(114) FePt2Zn surface (I4/mmm) | r2SCAN | WF 4.61 eV
magnesium tantalate (MgTa2O6) (P4_2/mnm), O-site vacancy | the study of a defect (r²SCAN, against HSE06's band edges, with one trapped carrier's self-interaction removed) | O vacancy formation energy under O-poor conditions with the Fermi level at mid-gap -0.69 eV
Li6TeS2 (I4/mmm) | HSE06 | magnetic moment per atom 0.00 μ_B/atom
Cs2LiWAsSe3 (Cc) | r2SCAN | V/N 35.1 Å^3/atom
AgIn2PN4 (Pmn2_1) | r2SCAN | volumetric mass density 6.66 g/cc | ΔE vs. competing phases 70 meV atom⁻¹ | atomisation energy per atom 3.95 eV per atom
MgCr2N3 (P-3m1) | r2SCAN | maximum atomic magnetic moment μ_max 2.04 Bohr magnetons | saturation magnetisation μ_0M_s 0.00 T | abs((N_↑ − N_↓)/(N_↑ + N_↓)) at E_F 0.00 % | FM stabilisation energy against the most favourable competing order -46 meV per magnetic atom
Zr4BC (Imma) | r2SCAN | formation energy per atom -0.55 eV per atom
YAl3C3 (P6_3mc) | r2SCAN | magnetic moment per atom 0.00 μ_B/atom
(0001) Zn3AsTe2 surface (P6_3mc) | r²SCAN+rVV10 | surface energy per unit area 0.38 J m⁻²
MgBe3Te4 (Pmn21) | r²SCAN+rVV10, without spin-orbit coupling, at 300 K | DOS effective mass of electrons m_de 0.70 m₀ | density of states effective mass of holes m_dh 0.82 m₀
VFePt2 (Pmmn) | r2SCAN | rigidity modulus 102 GPa | Young's modulus 263 GPa
ZnAlBO4 (Pnma) | HSE06 | calculated E_g 6.33 eV
CaSn2Te3 (Cmmm), neutral Ca-site vacancy | r2SCAN | M_tot(with vacancy) − M_tot(pristine) 0.00 Bohr magnetons
Cm3TaO7 (Cmcm) | r²SCAN+rVV10 | calculated E_g 2.99 eV
Hg2ZnS3 (Cmc2_1) | r2SCAN | formation energy per atom -0.46 eV per atom
Mo3N2 (R-3m) | r2SCAN | magnetic moment per atom 0.00 μ_B/atom
Cs3CoFeWN4 (P-1) | r2SCAN | K_0 31 GPa
(001) WCoB surface (Pnma), without spin polarization | r2SCAN | WF 4.68 eV
CuAlPo2 (I-42d) | HSE06 | calculated direct gap E_g^dir 0.64 eV | calculated electronic band gap E_g with SOC included 0.00 eV
silicon diselenide (SiSe2) (I-42d) | DD-RSH-CAM with spin-orbit coupling | calculated E_g^dir − E_g (DD-RSH-CAM) 0.06 eV
KGdHfO4 (Cmcm) | r2SCAN | elongation of the equilibrium crystal shape 1 | equilibrium morphology flatness 1.14 | percentage area of the main crystallographic form in the equilibrium habit 34 % | ⟨γ⟩_Wulff 1.05 J m⁻² | energy of formation for a particle 5 nanometres in size -3.225 eV per atom | sphericity of the equilibrium crystal shape 0.89
alpha-sodium disulfide | r²SCAN+rVV10 | formation energy per atom -1.02 eV per atom [experiment: formation enthalpy -412.1 kJ/mol, or -1.068 eV/atom]
Eu3PtCl3 (I4132), (100) surface | r2SCAN | r2SCAN energy change on adsorption of CH4 without dissociation -0.17 eV
WMoC2 (P-6m2) | r2SCAN | volumetric mass density 12.15 g/cc | ΔE vs. competing phases 2 meV atom⁻¹ | atomisation energy per atom 7.37 eV per atom | D(E_F) 0.17 per eV per atom